RPBE predicts that a (112)-oriented AcAu3Si surface (I4mm) has a ΔE_H (RPBE) of -0.45 eV, an OH adsorption energy using the revised PBE functional of Hammer, Hansen and Nørskov of -0.87 eV and a RPBE adsorption energy difference ΔE_H − ΔE_OH of 0.42 eV.
RPBE predicts that a (0001)-oriented HfZn3 surface (P63/mmc) (slab: large) has a ΔE_H (RPBE) of -0.36 eV, an OH adsorption energy using the revised PBE functional of Hammer, Hansen and Nørskov of -1.81 eV and a RPBE adsorption energy difference ΔE_H − ΔE_OH of 1.45 eV.
RPBE predicts that a (10-10)-oriented Pt9Cu3B5 surface (P-62m) has a ΔE_H (RPBE) of -0.45 eV, a ΔE_S (RPBE) of -1.42 eV and a hydrogen adsorption energy minus sulfur adsorption energy calculated with the RPBE functional of 0.97 eV.
RPBE gives the (100) surface of Ti8C7 (Fm-3m) (slab: large) a ΔE_H (RPBE) of -1.00 eV.
RPBE predicts that a (20-1)-oriented monoclinic VTe2 surface (C2/m) has a ΔE_H (RPBE) of 0.22 eV, a ΔE_Cl (RPBE) of -0.10 eV and a hydrogen adsorption energy minus chlorine adsorption energy calculated with the RPBE functional of 0.32 eV.
RPBE gives the (121) surface of Fe4Ge (I4/m) a ΔE_H (RPBE) of -0.56 eV, a ΔE_N (RPBE) of -0.81 eV and a hydrogen adsorption energy minus nitrogen adsorption energy calculated with the RPBE functional of 0.253 eV.
RPBE gives a (101)-oriented Ti2Ni2In surface (P42/mnm) a ΔE_H (RPBE) of -0.53 eV, an OH adsorption energy using the revised PBE functional of Hammer, Hansen and Nørskov of -1.249 eV and a RPBE adsorption energy difference ΔE_H − ΔE_OH of 0.72 eV.
RPBE gives a (010)-oriented Mn5Ge surface (Cmmm) (remark: relaxed again to a volume 9% smaller than its try's) a ΔE_H (RPBE) of -0.41 eV, an OH adsorption energy using the revised PBE functional of Hammer, Hansen and Nørskov of -0.96 eV and a RPBE adsorption energy difference ΔE_H − ΔE_OH of 0.55 eV.